Compound  Symmetry  Theory  Result
GaTeS$_3$  P2$_1$/c  r2SCAN+rVV10  EFG V$_{zz}$ (Ga) 3.16 ×10²¹ V/m²; EFG asymmetry parameter η at the Ga site 0.53; unsigned quadrupole coupling constant (QCC) of Ga 13.0 MHz; highest ν$_{NQR}$(Ga) 6.82 MHz; EFG V$_{zz}$ (Te) -32.5 ×10²¹ V/m²; EFG asymmetry parameter η at the Te site 0.75
HfTa(PO$_4$)$_3$  R3c  r2SCAN shifted to the HSE06 gap  ordinary refractive index at 589 nm 1.71; refractive index n$_c$ at 589 nm 1.70